DFT results

* CdTeMoO6 (P-421m), -4.5% biaxial strain in the (001) plane, other dimensions held: HSE06@PBE theoretical energy band gap 4.16 eV [measured: unstrained CdTeMoO6 (tetragonal, P-421m): band gap = 3.59 eV]
* Ga₆Te₃Se₂S, 2D sheet, ε = +6% along the shortest lattice translation, zero transverse strain: r2SCAN theoretical energy band gap 1.38 eV